Simulation summary

Formula, Space group, System, Method, Computed electronic band gap [eV]
TaSiCSn, P3m1, at 20 GPa, WC, 0.0
GaAlN2, "P3m1, #156", -, LDA (VWN), 2.4